Calculated properties

* magnesium oxide (Fm3̄m), cobalt substitutional on magnesium (CoMg), charge 0, spin 3/2, about D2h symmetry, nucleus: O with 5 Mg at 2.08 to 2.10 Å and 1 Co at 2.13 Å, 2.13 Å from the atom with the most spin, mean of 4 alike: PBEsol on HSE06 geometries (remark: a mean over unlike nuclei or directions; another electronic state than HSE06's) isotropic ¹⁷O hyperfine coupling a -12.7 MHz, axial ¹⁷O hyperfine coupling b (A∥ = a + 2b) -3.32 MHz, quadrupole coupling eQVzz/h of ¹⁷O -1.43 MHz, net spin on the atom (in its Voronoi cell) 0.066 electrons
* a-InGaZnO (In:Ga:Zn = 1:3:2), In atom (with a share of the trapped electrons; neighbours O at 2.15, 2.26, 2.30, 2.37 and 2.62 Å; nearest metal In at 2.90 Å; 2.84 Å from the defect) at interstitial H (charge -1; as a hydroxyl; nearest metals Zn at 2.6 Å, Zn at 2.7 Å, Ga at 2.7 Å, In at 2.8 Å and Ga at 2.9 Å): r2SCAN ΔSCF (remark: not checked against measurements; a learned potential made the glass; metals trap two of the electrons, and in HSE06 such forms are almost never as stable as charge +1; without the cell's charged background, about 0.2 eV higher per unit of positive charge) core-level In 3d binding-energy shift (relative to its element's mean in the defect-free film) 0.10 eV
* bare Ni(111), ordered monolayer of the thiol C12H10S (R-SH → RS* + ½ H2, R = biphenyl-4-yl), 3.85 molecules per nm², 2 per cell: rev-vdW-DF2 (remark: this kind of calculation missed its lab check; such tilts were far too large) mean tilt of the tails from the surface normal 37 degrees
* cubic yttrium oxide (Ia3̄), zinc substitutional on yttrium (ZnY), Y site surrounded by 6 O atoms averaging 2.28 Å away, m_tot(q = 0) = 1 μB, m_tot(q = -1) = 0 μB: DD-r2SCAN (remark: the same atoms are lower as another defect; such values missed their lab check) relaxation energy (charge 0, from the geometry of charge -1) 1.21 eV, Huang Rhys factor (charge 0, from the geometry of charge -1) 33, effective phonon energy (charge 0, along the 0/-1 configuration coordinate) 32 meV, relaxation energy (charge -1, from the geometry of charge 0) 1.34 eV, Huang Rhys factor (charge -1, from the geometry of charge 0) 35, effective phonon energy (charge -1, along the 0/-1 configuration coordinate) 34 meV
* clean (110) surface of molybdenum, band of the antisymmetric C-H stretch of CH3 bonded to C (one mode per cell) at the reacting site before the step Et* → CH2=CH2* + H* (earlier: Et is adsorbed alone), in-plane cell area of 1.1 nm²: rev-vdW-DF2 mean length of the stretching bonds 1.101 Å
* a-InGaZnO (In:Ga:Zn = 1:1:2), Zn atom (bonded to 4 O; 2.95 Å from the defect) at an O vacancy (charge +2; the missing O was bonded to 1 Ga and 3 Zn; nearest metals Zn at 2.1 Å, Zn at 2.3 Å, Ga at 2.9 Å, Zn at 2.9 Å and Zn at 3.4 Å): r²SCAN (remark: not checked against measurements; a learned potential made the glass; without the cell's charged background, about 0.2 eV higher per unit of positive charge; with the core hole its sign may differ) initial-state Zn 1s binding-energy shift (relative to its element's mean in the defect-free film) 0.07 eV, initial-state Zn 1s binding-energy shift (relative to the same atom without the defect) 0.14 eV
* SiO₂ on the Si₃N₄ substrate, N atom (bonded to 3 Si at 1.72 to 1.79 Å; 3.2 Å from the defect's centre; 0.9 Å into the amorphous SiO2 from the interface) at an N vacancy with added Cl (charge +2; 1.9 Å into the amorphous SiO2 from the interface) in a stack: HSE06 ΔSCF (remark: atoms' shifts narrowly missed their lab check; one small model of the interface; atoms move off their sites; includes this model's interface dipole) core-level N 1s binding-energy shift (relative to the mean line inside the amorphous Si3N4 without the defect) 2.37 eV
* gaseous HiPr-amd, name: N,N'-diisopropylacetamidine: binary-encounter-Bethe (BEB) theory on G0W0 levels//ωB97X-D3(BJ) (remark: not checked against measurements) electron energy at the peak of the ionization cross section 74 eV
* C-doped InAlP₂ (P-4m2, 1.4×10²¹ cm⁻³, 12.5% of Al sites substituted), chemically ordered alloy, supercell of neutral dopants, lattice constants from undoped r2SCAN, m dopant site, SOC not included: HSE06 on r2SCAN geometries (remark: not checked against measurements; another form is close in energy, and other methods may prefer it) energy of the conduction valley at 0.21 of the way from Γ to Z relative to the band edge (undoped host) 0.136 eV, energy of the conduction valley at R relative to the band edge (undoped host) 0.327 eV
* H₂O* → OH* + H* on Ru(0001) with 3.1 nm⁻² of preadsorbed N,N'-dimethylacetamidinate, 1.59 nm² cell, Me-amd: N,N'-dimethylacetamidinate: r2SCAN+rVV10//rev-vdW-DF2 (remark: the same calculation in rev-vdW-DF2 missed its lab check on clean surfaces' barriers) activation barrier from the adsorbed reactant 0.47 eV, reverse activation barrier from the separately adsorbed products 1.23 eV
* a free-standing (001) film of 6 cation layers cut from monoclinic (P21/c) ZrO2, 2×1 cell, bare, doped with 1 Y for Zr and 1 interstitial H per 54 Å² cell, dopants in the outermost cation layer: r2SCAN+rVV10 (remark: not checked against measurements) mean change on doping in the bond vectors of cation layer 1 (counted from the face near the dopants) 0.17 Å, mean change on doping in the bond vectors of cation layer 2 (counted from the face near the dopants) 0.09 Å, mean change on doping in the bond vectors of cation layer 3 (counted from the face near the dopants) 0.03 Å, mean change on doping in the bond vectors of cation layer 4 (counted from the face near the dopants) 0.01 Å, mean change on doping in the bond vectors of cation layer 5 (counted from the face near the dopants) 0.01 Å, mean change on doping in the bond vectors of cation layer 6 (counted from the face near the dopants) 0.01 Å
* MgZn3Se4 (P-43m), Si on Se's site, an ordered alloy: DD-RSH-CAM zero phonon line (hole capture at charge -1) 1.86 eV, relaxation energy (hole capture at charge -1) 0.45 eV, mean phonon energy (hole capture at charge -1) 26 meV, lower bound on the Huang Rhys factor (hole capture at charge -1) 17.2, classical barrier to nonradiative capture (hole capture at charge -1) 1.10 eV, emission peak if radiative (hole capture at charge -1) 1.41 eV
* amorphous ternary oxide containing gallium and zinc in a mole ratio of 1 to 2, O atom (bonded to 1 Ga and 3 Zn at 1.84 to 2.13 Å), undefected host, quenched structure no. 6: HSE06 on r2SCAN geometries (remark: such values missed their lab check; a learned potential made the glass; the sign means little, as η is near 1) quadrupole coupling C_Q of ¹⁷O 2.29 MHz
* W at the Rh(111)/TiN(001) coincidence interface, one impurity atom per 1.00 nm², near-coincidence match of 16:11 surface cells, in-plane rotation 4.3°, misfit accommodated by straining TiN 2.4% and -0.8%: RPBE (remark: not checked against measurements; an idealized interface, with no sites tried inside the TiN) segregation energy from a substitutional site in bulk Rh (negative if bound) (most stable site) -0.13 eV
* tetragonal perovskite barium titanate, gadolinium substitutional on titanium (GdTi): r2SCAN with HSE06 band edges + a polaron self-interaction correction (remark: the perfect host is probably unstable at 0 K; the carriers may be the host's own; a charge may not be stable; the host's gap is unsure; the carriers probably lie mostly on the host's atoms; this method missed its lab check; 4f levels left out) transition level above valence band (+1/0) 0.28 eV, transition level below conduction band (+1/0) 3.03 eV
* bilayer of GaSe-type Ga2SSe (S-Ga-Ga-Se from the bottom) on SnS2 in AbC BaaB stacking, stacking notation starts at the bottom, capitals mark anions, common in-plane lattice imposed on the layers: LDA (remark: not checked against measurements) energy relative to AbC AccA stacking 3.54 meV per unit cell, interlayer spacing between the facing atomic planes 2.898 Å, electrostatic potential step (vacuum above minus below) 227.2 mV, interlayer shear mode of rigid layers 18.2 cm-1, interlayer breathing mode of rigid layers 29.5 cm-1
* InGaZnO4 (R3m) with Pb on 6.25% of the Ga sites (7.7×10²⁰ cm⁻³), crystal with Ga and Zn in separate layers, periodic array of neutral dopants, at the undoped r2SCAN lattice, no spin-orbit coupling: TASK on r2SCAN geometries (remark: not checked against measurements) theoretical mean energy of the majority-spin Pb s level in the gap (above the valence band edge) 1.50 eV, theoretical bottom of the majority-spin Pb s level in the gap (above the valence band edge) 1.36 eV, theoretical top of the majority-spin Pb s level in the gap (above the valence band edge) 1.53 eV, filling of the majority-spin Pb s level in the gap 100 %, share on Pb of the majority-spin Pb s level in the gap 35 %
* the reaction Al(CH3)3* + CoCl2* → Al(CH3)3Cl* + CoCl* on Co(0001): harmonic transition-state theory on r2SCAN+rVV10//rev-vdW-DF2 (remark: the same calculation in rev-vdW-DF2 missed its lab check on barriers; a bond is so stretched that an adsorbate may be little more than its pieces; its magnetic state may differ from rev-vdW-DF2's; only an estimate, as no saddle converged; a reactant or product has no intact minimum) log10 of the backward rate constant in s⁻¹ (300 °C, per site at unit coverages) -3.4
* wurtzite beryllium oxide, phosphorus substitutional on beryllium (PBe): HSE06 distance from the P atom to its nearest neighbour, Be (charge -5) 2.08 Å, displacement of the P atom from the lattice site (charge -5) 0.44 Å
* hydroxylated hexagonal La₂O₃(0001) with a surface OH concentration of 10.0 × 10¹⁴ cm⁻², N atom (in C4H12N2Zr; bonded to 2 C and Zr; one of 2 alike) of the adsorbed product of the step O-H* + O-Zr(NMe2)3* → (O)2Zr(NMe2)2* + HNMe2 (earlier: Zr(NMe2)4 binds at O-H and loses NMe2 as HNMe2), surface coverage 0.83 nm⁻²: r2SCAN on r2SCAN+rVV10 geometries (remark: one of several forms of this termination; the surface is metastable, as it has a lower form; the product may have lower forms; a little less sure, as it converged slowly) Bader charge of N (with the core hole, counting its charge) -1.22 e, adsorbate's gain of Bader electrons with the core hole (which overstates the charge transfer) 0.22
* Mg3CdTe4 (P-43m), Zr on Cd's site, an ordered alloy: G₀W₀@r2SCAN + r2SCAN+rVV10 relaxation energies (remark: spin-orbit coupling matters here, and is left out; less sure for a partly filled d or f shell; the host's gap may be too narrow; not converged with the cell's size; not checked against measurements) transition level above valence band (+2/+1) 1.49 eV
* carbon interstitial in an asymmetric Σ27 CSL boundary of fcc iridium, misorientation angle 35.4°, boundary planes (1 4̄ 1)/(1̄1 4̄ 5), stability rank 47 (of 148 sites, from the most stable down) by ML interatomic potential, 1.06 solute atoms per nm² of area: r²SCAN shortest C-Ir distance 1.88 Å, Bader charge of the C solute -0.53 e, Voronoi volume of the C solute 11.0 Å³
* the reaction SiHCl3* → SiCl3* + H* on Si-terminated tetragonal WSi2(112) precovered with 12.9 O per nm², 1.24 nm² cell: harmonic transition-state theory on r2SCAN+rVV10//rev-vdW-DF2 (remark: the same calculation in rev-vdW-DF2 missed its lab check on clean surfaces' barriers; the surface itself rearranges; may include a further rebuilding of the surface) log10 of the forward rate constant in s⁻¹ (200 °C) 0.1, log10 of the forward rate constant in s⁻¹ (300 °C) 2.3, log10 of the forward rate constant in s⁻¹ (400 °C) 3.9, log10 of the backward rate constant in s⁻¹ (300 °C, per site at unit coverages) -1.5, log10 of the reaction probability per collision from the gas (300 °C, if the layer doesn't block it) -9.4
* rhodium (Fm3̄m), V randomly substituted for Rh, 12.0 defects per 100 lattice sites: GGA-PBEsol shortest distance from V to the nearest V 2.68 Å, shortest distance from V to the nearest Rh 2.51 Å, shortest distance from Rh to the nearest Rh 2.57 Å